Calculated properties

harmonic transition-state theory on r2SCAN+rVV10//rev-vdW-DF2 predicts that the elementary step Hf(CH3)* → CH3* + Hf* on an Si-terminated HfSi(210) slab (lattice setting b < c < a) (remark: the same calculation in rev-vdW-DF2 missed its lab check on barriers) has a log10 k_f(200 °C) in s⁻¹ of -4.3, a log10 k_f(300 °C) in s⁻¹ of -1.3, a log10 k_f(400 °C) in s⁻¹ of 0.9 and a log₁₀(k_−1/s⁻¹), reverse step, per site with θ = 1 for each reacting adsorbate, T = 300 °C of 9.9.
r2SCAN+rVV10 gives the reaction TiCl4 → TiCl3* + Cl* (dissociative adsorption) on Ti(0001) clean surface (surface supercell of 1.19 nm²) (remark: this method missed its lab check on barriers; other bonds change too; r2SCAN+rVV10's magnetism here may be an artefact) an E_TS relative to separated reactants of -5.24 eV and an E_a,rev of 0.35 eV.
DFT (r2SCAN) gives the Be-O pair (Be_C–O_C) in cubic diamond (C) (total magnetic moment 1 μB for q = +1 and 0 μB for q = 0) (remark: such barriers missed their lab check, and real ones can be far lower) a height of the crossing point above the initial-state minimum in the configuration coordinate diagram, hole capture at q = 0 of 0.01 eV and a non-radiative hole-capture barrier by Marcus theory, starting from charge state 0 of 0.01 eV.
DFT (r2SCAN) predicts that HfO2, tetragonal, S.G. P42/nmc, cation sites 3.12% Ba and 3.12% Mo (stress-free, Hf30BaMoO64 SQS supercell, one configuration) (remark: the same calculation in r2SCAN+rVV10 missed its lab check) has a ΔE relative to the polar Pca2_1 phase of 35.8 meV per formula unit.
HSE06-D3(BJ)//r2SCAN+rVV10 predicts that the etch step *Zr + *OH + HCl(g) + H2O(g) → *Zr-Cl + H2O(g) + H2O(g) (HCl turning OH into H2O, with H2O as the proton's relay) on monoclinic ZrO2(-111) hydroxylated with 2.3 terminal and 2.3 bridging OH plus 2.3 H2O per nm² (in-plane cell area of 1.33 nm²) (remark: not checked against measurements) has an energy of co-adsorption of both molecules prior to reaction (exothermic negative) of -1.35 eV, a reaction energy from separated reactants to separated products of -0.55 eV, a ΔE on going from isolated reactants to isolated products at the preferred site among those tested of -0.61 eV, an energy of the adsorbed products relative to the separated reactants of -2.09 eV and an E(both gaseous products desorbed) − E(both adsorbed) of 1.54 eV.
rev-vdW-DF2 predicts that the Ir(C2H4)2(acetylacetonato) complex on Ir(211) pre-dosed with 2.2 B per nm² (1.82 nm² cell, acac: acetylacetonate) (remark: it may split as it lands) has a d(Ir_ads–B_surf), shortest of 2.20 Å, a shortest Ir-Ir bond length at the adsorbate/surface interface of 2.73 Å, a d(C_ads–Ir_surf), shortest of 2.17 Å, a d(H_ads–Ir_surf), shortest of 1.83 Å, a d(O_ads–Ir_surf), shortest of 2.12 Å and a longest Ir-C bond length in the adsorbate of 2.20 Å.
hybrid DFT (HSE06) gives Ni on Al's site in Al4Sb3As [P-43m] (an ordered alloy) (remark: this method missed its lab check) a highest stable defect charge state of 0.00 e.
r2SCAN+rVV10 gives charge-compensated Y-doped tetragonal ZrO2 (P42/nmc) with Y on 12.5% of cation sites and vacancies on 3.12% of O sites (lattice-matched to the polar phase's (001) plane under +2% biaxial strain, own minimum-energy orientation, cation disorder from a single Zr28Y4O62 SQS) (remark: this method missed its lab check; a more distorted form of the stress-free polar phase is lower; the tetragonal cell is distorted, and is tetragonal only on average) an energy difference from the polar Pca2_1 film, E − E_film(Pca2_1) of -18.0 meV per formula unit.
RPBE ΔSCF on r2SCAN+rVV10 geometries gives a C atom (bonded to 3 H and Al) of intact adsorbed AlMe2Cl on bare cubic TaN(100), distorted (coverage 0.65 per nm²) (remark: not checked against measurements; the thin slab distorts; the surface is metastable, as it has a lower form; the slab is probably too thin, so it may be 0.4 eV off; the hole is probably overscreened in this small cell) a vacuum-referenced C 1s BE shift (adsorbate-free substrate's work function added) from the vapor-phase Me2AlCl value for C with bonds to 3 H and Al of -2.07 eV.
optB88-vdW//rev-vdW-DF2 predicts that AlH2(N(CH3)2) adsorbed on Al-terminated D023-ZrAl3(110) (remark: the same calculation in rev-vdW-DF2 missed its lab check on binding energies) has a free energy of adsorption with harmonic vibrational contributions at 200 °C and 10 Pa of -1.09 eV, a free energy of adsorption with harmonic vibrational contributions at 300 °C and 10 Pa of -0.81 eV and a free energy of adsorption with harmonic vibrational contributions at 400 °C and 10 Pa of -0.54 eV.
r2SCAN ΔSCF on r2SCAN+rVV10 geometries gives a Cl atom (bonded to Al, and to Hf of the surface) of intact adsorbed AlMe2Cl on fluorinated (-111) face of monoclinic-phase HfO2 carrying 18.3 fluorine atoms per square nanometer (adsorption density 0.76 nm⁻²) (remark: not checked against measurements; the surface is metastable, as it has a lower form; a bond of the surface opens) a ΔE_B(Cl 2p3/2) relative to gaseous Me2AlCl, Cl bonded to Al of -0.08 eV, an initial-state part of the Cl 2p3/2 shift (relative to Cl bonded to Al in gaseous AlMe2Cl) of 1.36 eV and a final-state (screening) part of the Cl 2p3/2 shift (relative to Cl bonded to Al in gaseous AlMe2Cl) of -1.44 eV.
DFT (r2SCAN) gives a Ga atom (bonded to 4 O; 3.69 Å from the defect) at an O vacancy (charge +2; the missing O was bonded to 1 Ga and 2 Zn; nearest metals Zn at 2.5 Å, Zn at 2.5 Å, Ga at 2.8 Å, Ga at 3.1 Å and Ga at 3.4 Å) in amorphous Ga-Zn oxide (Ga:Zn = 1:1) (remark: not checked against measurements; a learned potential made the glass; includes a lasting rearrangement of the glass; without the cell's charged background, about 0.2 eV higher per unit of positive charge; with the core hole its sign may differ) a Ga 1s BE shift (initial state only) vs. mean Ga BE of the defect-free film of 0.31 eV and an initial-state Ga 1s core-level binding energy shift relative to the same atom in the defect-free structure of -0.12 eV.
optB86b-vdW on r2SCAN geometries gives a Cd substitutional on Nb in Nb4N3 [I4/mmm, #139] (most favorable crystallographically distinct site) (remark: not checked against measurements) a solution energy of Cd relative to bulk Cd and bulk Nb of 3.42 eV.
DD-r2SCAN predicts that an interstitial N atom in ordered Hf0.5Zr0.5O2 [Pc, #7] (N↑ − N↓ equivalent to 1 μB at q = +2 and 0 μB at q = +1, higher-lying local minimum at q = +1) (remark: such values missed their lab check) has a ΔE_rel at q = +2, initial geometry q = +1 of 1.54 eV, a Huang–Rhys S of the final charge state +2 after a vertical transition at the geometry of charge state +1 of 39, an effective phonon energy ħΩ in charge state +2, along the +2/+1 configuration coordinate of 35 meV, a ΔE_rel at q = +1, initial geometry q = +2 of 1.85 eV, a Huang–Rhys S of the final charge state +1 after a vertical transition at the geometry of charge state +2 of 36 and an effective phonon energy ħΩ in charge state +1, along the +2/+1 configuration coordinate of 48 meV.
HSE06 on r2SCAN geometries gives an O atom (bonded to 1 Ga and 3 Zn; 3.81 Å from the defect) at interstitial H (charge +1; as a hydroxyl; nearest metals In at 2.5 Å, Zn at 2.5 Å, Zn at 2.5 Å, Ga at 2.8 Å and Zn at 3.1 Å) in amorphous InGaZnO4 (remark: such values missed their lab check; a learned potential made the glass) an electric quadrupole coupling constant C_Q of the O-17 nucleus of -1.41 MHz.
DFT (r2SCAN) predicts that a Ga atom (bonded to 5 O; 2.02 Å from the defect) at an O vacancy (charge +2; the missing O was bonded to 2 Ga and 1 Zn; nearest metals Ga at 2.0 Å, Zn at 2.2 Å, Ga at 2.2 Å, Ga at 2.9 Å and Ga at 2.9 Å) in amorphous 1:3:2 indium-gallium-zinc oxide (remark: such values missed their lab check; a learned potential made the glass) has a ⁷¹Ga quadrupole coupling C_Q (eQV_zz/h) of -15.7 MHz and an EFG tensor asymmetry of 0.75.